When the etch step (*O)3Si(OH) + H2O(g) → (*O)2Si(OH)2 + *OH (H2O breaking the Si-O back bond, with a neighbouring group of the surface as the proton's relay) on low-cristobalite SiO2(101) with 4.9 NH2 per square nanometre (computational cell spanning 1.63 nm² in the surface plane) is calculated with HSE06-D3(BJ)//r2SCAN+rVV10 (remark: r2SCAN+rVV10 missed its lab check on barriers; a higher saddle may lie on the way; the surface is metastable, as it has a lower form), the Ea (from the adsorbed state) is 1.84 eV, the transition-state energy relative to the separated reactants is 1.30 eV and the backward activation energy Ea,b is 1.25 eV.